First-principles data

Within DFT (r2SCAN), an As atom occupying a Se lattice site (site 6 of 7) in monoclinic ordered CdS0.125Se0.875 in Pm, no. 6 (14.3% As) is found to have a calculated largest energy gap near the Fermi level of 0.647 eV and a calculated HOMO-LUMO energy gap ΔEHL of 0.000 eV.
Within DFT (LDA), trigonal MoWSTe3 in P3m1, no. 156 is found to have a calculated largest energy gap near the Fermi level of 0.301 eV and a calculated HOMO-LUMO energy gap ΔEHL of 0.301 eV.
Within hybrid DFT (HSE06), a C atom occupying a N lattice site (next to 1 Ge and 3 Si) in orthorhombic GeSi2N4 in Imma, no. 74 (1 in 16) is found to have a calculated largest energy gap near the Fermi level of 1.006 eV, a calculated HOMO-LUMO energy gap ΔEHL of 0.810 eV, a total spin moment per cell of 1 Bohr magnetons and a highest spin magnetic moment among all atomic sites of 0.319 Bohr magnetons.
Within DFT-PBE, B6N5P in R3 is found to have a calculated largest energy gap near the Fermi level of 3.730 eV and a calculated HOMO-LUMO energy gap ΔEHL of 3.730 eV.